DFT results

zinc-blende CdSe (space group F-43m, No. 216) (at a pressure of 3 GPa) was studied in HSE06, where its calculated Eg (direct) equals 1.358 eV. Experimentally, CdSe (zincblende, F-43m) at ambient pressure has a band gap of 1.7 eV (300 K).